Calculated properties

Formula  System  Method  Remark  ¹¹⁵In C_Q [MHz]  Electric field gradient asymmetry parameter
amorphous InGaZnO4 generated with a cooling rate of 3 K/ps  In atom (bonded to 5 O and 1 H; to 6 O without the defect; 2.04 Å from the defect) at an O vacancy holding two H (charge +2; as one H on metal and a hydroxyl; the missing O was bonded to 2 In and 1 Ga; nearest metals Ga at 1.9 Å, In at 2.0 Å, In at 2.3 Å, Ga at 3.3 Å and Zn at 3.6 Å)  r2SCAN  such values missed their lab check, which had only other elements; a learned potential made the glass; the sign means little, as η is near 1  -156  0.99